{"compound": "near-interface Si vacancy in SiO2/Si(110)", "system": "site with 4 bonded Si neighbours, 4.7 Å into Si from interface 1", "method": "HSE06", "remark": "one site in one model; this method missed its lab check", "E − Ev of Si for the vertical 0 → -1 transition [eV]": 1.04, "energy gained by relaxing the defect in charge state -1 from the geometry of charge state 0 [eV]": 0.30, "E − Ev of Si for the vertical -1 → 0 transition [eV]": 0.48, "energy gained by relaxing the defect in charge state 0 from the geometry of charge state -1 [eV]": 0.26, "ΔQ between the relaxed geometries of charge states 0 and -1 [amu^½ Å]": 4.2}
{"compound": "an O vacancy near the interface of HfO2/SiO2 on Si(001)", "system": "0.1 Å into the amorphous SiO2 from interface 1, the upper (001) face of Si against SiO2, at a site bonded to 2 Si", "method": "HSE06", "remark": "one site in one model; one charge is only metastable; this method missed its lab check", "E − Ev of Si for the vertical -2 → -1 transition [eV]": 1.16, "energy gained by relaxing the defect in charge state -1 from the geometry of charge state -2 [eV]": 0.35, "ΔQ between the relaxed geometries of charge states -1 and -2 [amu^½ Å]": 3.0}
{"compound": "N dangling bond (backed by two Si) near the interface of Si4O5N2 on Si(001)", "system": "within non-crystalline Si4O5N2, 3.7 Å from interface no. 2", "method": "HSE06", "remark": "one site in one model; one charge is only metastable; this method missed its lab check", "E − Ev of Si for the vertical 0 → -1 transition [eV]": 1.02, "energy gained by relaxing the defect in charge state -1 from the geometry of charge state 0 [eV]": 1.07, "ΔQ between the relaxed geometries of charge states 0 and -1 [amu^½ Å]": 1.5}
{"compound": "•Si≡Si3 defect near the HfO2/Si(001) interface", "system": "0.6 Å beneath the top (001) surface of Si in contact with HfO2, interface 1", "method": "HSE06", "remark": "one site in one model; this method failed its lab check; includes rebonding", "E − Ev of Si for the vertical 0 → -1 transition [eV]": 1.17, "energy gained by relaxing the defect in charge state -1 from the geometry of charge state 0 [eV]": 0.31, "E − Ev of Si for the vertical -1 → 0 transition [eV]": 0.43, "energy gained by relaxing the defect in charge state 0 from the geometry of charge state -1 [eV]": 0.43, "ΔQ between the relaxed geometries of charge states 0 and -1 [amu^½ Å]": 5.5}
{"compound": "undercoordinated Si atom with three Si neighbours near the interface of a Hf0.5Zr0.5O2/SiO2 stack on Si(001)", "system": "0.6 Å beneath the top (001) surface of Si in contact with SiO2, interface 1", "method": "HSE06", "remark": "one site in one model; this method failed its lab check", "E − Ev of Si for the vertical 0 → -1 transition [eV]": 1.11, "energy gained by relaxing the defect in charge state -1 from the geometry of charge state 0 [eV]": 0.29, "E − Ev of Si for the vertical -1 → 0 transition [eV]": 0.41, "energy gained by relaxing the defect in charge state 0 from the geometry of charge state -1 [eV]": 0.40, "ΔQ between the relaxed geometries of charge states 0 and -1 [amu^½ Å]": 2.9}
{"compound": "interstitial hydrogen near the interface between Si3N4 and Si(001)", "system": "bonded to 1 N (charge +1) or 1 Si (charge -1), 0.5 Å into Si from interface 1", "method": "HSE06", "remark": "one site in one model; one charge is only metastable; the H stays a proton, with its electrons on the stack's own atoms; its depth differs with its charge; this method missed its lab check; includes rebonding", "E − Ev of Si for the vertical 0 → +1 transition [eV]": 0.21, "energy gained by relaxing the defect in charge state +1 from the geometry of charge state 0 [eV]": 0.98, "ΔQ between the relaxed geometries of charge states +1 and 0 [amu^½ Å]": 8.5}
{"compound": "dangling bond on a silicon atom with two Si and one O nearest neighbors, in the vicinity of the interface of the Si(001)/SiO2/ZrO2 stack", "system": "0.5 Å from the bottom SiO2/Si(001) interface (interface 4), on the Si side", "method": "HSE06", "remark": "one site in one model; this method failed its lab check", "E − Ev of Si for the vertical +1 → 0 transition [eV]": 0.77, "energy gained by relaxing the defect in charge state 0 from the geometry of charge state +1 [eV]": 0.52, "ΔQ between the relaxed geometries of charge states +1 and 0 [amu^½ Å]": 3.3}